Computed values

Ti4Fe3Co (space group Im-3m) was studied in EAM (force field), where its Hill shear modulus equals 50.35 GPa, its modulus of elasticity (Hill average) equals 134.8 GPa, its highest Γ-point phonon frequency of the simulation cell equals 314.5 cm-1, its mixing enthalpy with respect to Pm-3m TiFe and Pm-3m TiCo equals -7.446 meV atom⁻¹, its Poisson's ratio from the Hill-averaged bulk and shear moduli equals 0.339 and its polycrystalline P-wave velocity equals 5.786 km s⁻¹.
tetragonal Ta2W2Mo intermetallic (space group I4mm) was studied in PET-MAD-S 1.6 (machine-learned potential), where its Hill shear modulus equals 77.68 GPa, its modulus of elasticity (Hill average) equals 204.8 GPa, its C11 equals 290.6 GPa, its C12 equals 137.4 GPa, its C13 equals 137.9 GPa and its C33 equals 279.6 GPa.
Within GFN1-xTB (tight binding), trigonal Si6Ge5Sn (space group P3m1) is found to have a Hill shear modulus of 36.59 GPa, a modulus of elasticity (Hill average) of 94.19 GPa, a C11 of 127.0 GPa, a C12 of 48.30 GPa, a C13 of 43.20 GPa and a C33 of 141.2 GPa.
Within PET-OMat-S (machine-learned potential), monoclinic TiZrSn2S8 (titanium zirconium tin sulfide) (space group C2/m) is found to have a Hill shear modulus of 24.08 GPa, a modulus of elasticity (Hill average) of 59.57 GPa, a highest Γ-point phonon frequency of the simulation cell of 326.3 cm-1 and a mixing enthalpy with respect to R-3m TiSn3S8 and R-3m TiZr3S8 of 30.55 meV atom⁻¹.
Within PET-MAD-S 1.6 (machine-learned potential), hexagonal SnGe (tin germanide) (space group P63mc) is found to have a Hill shear modulus of 27.33 GPa, a modulus of elasticity (Hill average) of 69.53 GPa, a C11 of 90.04 GPa, a C12 of 37.73 GPa, a C13 of 23.83 GPa and a C33 of 106.9 GPa.
cubic Rb2CaZnBr6 (rubidium calcium zinc bromide) (space group Fm-3m) was studied in DFT-PBE, where its Hill shear modulus equals 10.03 GPa, its modulus of elasticity (Hill average) equals 26.35 GPa, its C11 equals 37.67 GPa, its C12 equals 16.39 GPa, its C44 equals 9.65 GPa and its highest Γ-point phonon frequency of the simulation cell equals 190.5 cm-1.
rhombohedral Hg4ZnS5 (mercury zinc sulfide) (space group R3m) was studied in MACE-MPA-0 (machine-learned potential), where its Hill shear modulus equals 16.26 GPa, its modulus of elasticity (Hill average) equals 44.04 GPa, its C11 equals 75.25 GPa, its C12 equals 37.37 GPa, its C13 equals 34.82 GPa and its C33 equals 91.37 GPa.
orthorhombic Si5C4Ge (space group Imm2) was studied in MACE-MPA-0 (machine-learned potential), where its Hill shear modulus equals 96.24 GPa, its modulus of elasticity (Hill average) equals 244.6 GPa, its Poisson's ratio from the Hill-averaged bulk and shear moduli equals 0.271 and its empirical Vickers hardness estimate equals 14.53 GPa.
rhombohedral ScAl2InO6 (scandium aluminum indium oxide) (space group R3) was studied in DFT-PBEsol, where its Hill shear modulus equals 101.2 GPa, its modulus of elasticity (Hill average) equals 257.0 GPa, its C11 equals 377.2 GPa, its C12 equals 167.2 GPa, its C13 equals 96.45 GPa and its C33 equals 253.4 GPa.
InGa2Al2Sb4As (space group Cm) was studied in SevenNet-l3i5 (machine-learned potential), where its Hill shear modulus equals 18.42 GPa, its modulus of elasticity (Hill average) equals 48.28 GPa, its highest Γ-point phonon frequency of the simulation cell equals 301.4 cm-1 and its mixing enthalpy with respect to Cm InGa2Al2Sb5 and Cm InGa2Al2As5 equals 12.27 meV atom⁻¹.
Cd2ZnHgSSe3 (space group Pm) was studied in MACE-MPA-0 (machine-learned potential), where its Hill shear modulus equals 15.26 GPa, its modulus of elasticity (Hill average) equals 41.10 GPa, its highest Γ-point phonon frequency of the simulation cell equals 255.5 cm-1, its mixing enthalpy with respect to Pm Cd2Hg2SSe3 and Pm Cd2Zn2SSe3 equals -0.241 meV atom⁻¹, its Poisson's ratio from the Hill-averaged bulk and shear moduli equals 0.347 and its polycrystalline P-wave velocity equals 3.377 km s⁻¹.
Within PET-OMat-S (machine-learned potential), PtPdGe2 (space group Pmc21) is found to have a Hill shear modulus of 46.67 GPa, a modulus of elasticity (Hill average) of 125.2 GPa, a Poisson's ratio from the Hill-averaged bulk and shear moduli of 0.342, a polycrystalline P-wave velocity of 4.187 km s⁻¹, a polycrystalline shear wave velocity of 2.053 km s⁻¹ and a ΘD (elastic) of 268.3 K.
Experiment gives Au (Fm-3m) a shear modulus of 27 GPa (polycrystal, pure, annealed), a Young's modulus of 80 GPa (fcc, 298 K), a C11 of 194 GPa (single crystal), a C12 of 162.98 GPa (single crystal, 296.5 K) and a C44 of 42 GPa (cubic, single crystal, 296.5 K). Within PET-OMat-S (machine-learned potential), face-centered cubic Au is found to have a Hill shear modulus of 2.76 GPa, a modulus of elasticity (Hill average) of 8.22 GPa, a C11 of 132.7 GPa, a C12 of 130.8 GPa and a C44 of 5.35 GPa.
Within PET-OMAD-S (machine-learned potential), Pt8Si3Ge (space group P4/mmm) is found to have a Hill shear modulus of 53.26 GPa, a modulus of elasticity (Hill average) of 147.4 GPa, a highest Γ-point phonon frequency of the simulation cell of 404.1 cm-1, a Poisson's ratio from the Hill-averaged bulk and shear moduli of 0.384, a polycrystalline P-wave velocity of 4.295 km s⁻¹ and a polycrystalline shear wave velocity of 1.867 km s⁻¹.
monoclinic MnFe3Pt5Ni7 intermetallic (space group P2) was studied in PET-OMat-S (machine-learned potential), where its Hill shear modulus equals 91.42 GPa, its modulus of elasticity (Hill average) equals 231.6 GPa, its highest Γ-point phonon frequency of the simulation cell equals 259.1 cm-1 and its mixing enthalpy with respect to Cmm2 Fe4Pt5Ni7 and Cmm2 Mn4Pt5Ni7 equals -3.435 meV atom⁻¹.
Within DFT-PBEsol, Na4BaS2I2 (space group P4/mmm) is found to have a Hill shear modulus of 7.48 GPa, a modulus of elasticity (Hill average) of 19.97 GPa, a C11 of 33.89 GPa and a C12 of 20.25 GPa.
Bi3SbSe2Te4 (space group Cm) was studied in PET-MAD-S 1.6 (machine-learned potential), where its Hill shear modulus equals 12.22 GPa and its modulus of elasticity (Hill average) equals 30.66 GPa.
triclinic Ge2SnSiO8 (space group P1) was studied in SevenNet-0 (machine-learned potential), where its Hill shear modulus equals 17.44 GPa, its modulus of elasticity (Hill average) equals 42.08 GPa, its highest Γ-point phonon frequency of the simulation cell equals 990.3 cm-1, its Poisson's ratio from the Hill-averaged bulk and shear moduli equals 0.207, its polycrystalline P-wave velocity equals 3.817 km s⁻¹ and its polycrystalline shear wave velocity equals 2.321 km s⁻¹.
monoclinic InAl2AsSb2 (space group Cm) was studied in PET-OMat-S+D3(BJ) (machine-learned potential), where its Hill shear modulus equals 26.49 GPa, its modulus of elasticity (Hill average) equals 68.37 GPa, its Poisson's ratio from the Hill-averaged bulk and shear moduli equals 0.290, its empirical Vickers hardness estimate equals 4.000 GPa, its polycrystalline P-wave velocity equals 4.359 km s⁻¹ and its polycrystalline shear wave velocity equals 2.370 km s⁻¹.
ThSiO4 (space group I41/amd) was studied in MACE-MPA-0 (machine-learned potential), where its Hill shear modulus equals 61.00 GPa, its modulus of elasticity (Hill average) equals 162.0 GPa, its C11 equals 272.3 GPa, its C12 equals 41.38 GPa, its C13 equals 113.1 GPa and its C33 equals 386.1 GPa.
orthorhombic Si3Ge2C3 (space group Fmm2) was studied in PET-OMat-S (machine-learned potential), where its Hill shear modulus equals 113.8 GPa, its modulus of elasticity (Hill average) equals 271.6 GPa and its mixing enthalpy with respect to P-4m2 Si3Ge and P-4m2 GeC3 equals -144.1 meV atom⁻¹.
Experimentally, Nb0.4Mo0.6 (alloy, bcc, Im-3m) has a Debye temperature of 429 K (calorimetric). Within PET-MAD-S 1.6 (machine-learned potential), monoclinic Nb2Mo3 intermetallic (space group C2/m) is found to have a Hill shear modulus of 67.88 GPa, a modulus of elasticity (Hill average) of 177.8 GPa, a Poisson's ratio from the Hill-averaged bulk and shear moduli of 0.309, a polycrystalline P-wave velocity of 5.096 km s⁻¹, a polycrystalline shear wave velocity of 2.677 km s⁻¹ and a ΘD (elastic) of 349.4 K.
tetragonal Hf2SnSiO8 (space group I-4m2) was studied in MACE-MPA-0 (machine-learned potential), where its Hill shear modulus equals 52.58 GPa, its modulus of elasticity (Hill average) equals 144.9 GPa, its highest Γ-point phonon frequency of the simulation cell equals 918.2 cm-1, its mixing enthalpy with respect to I41/amd HfSiO4 and I41/amd HfSnO4 equals 23.45 meV atom⁻¹, its Poisson's ratio from the Hill-averaged bulk and shear moduli equals 0.378 and its polycrystalline P-wave velocity equals 6.141 km s⁻¹.
Within PET-MAD-S 1.6 (machine-learned potential), monoclinic Ta4NbMoC6 (tantalum niobium molybdenum carbide) (space group Cm) is found to have a Hill shear modulus of 137.5 GPa, a modulus of elasticity (Hill average) of 350.1 GPa, a highest Γ-point phonon frequency of the simulation cell of 662.4 cm-1, a Poisson's ratio from the Hill-averaged bulk and shear moduli of 0.273, a polycrystalline P-wave velocity of 5.966 km s⁻¹ and a polycrystalline shear wave velocity of 3.336 km s⁻¹.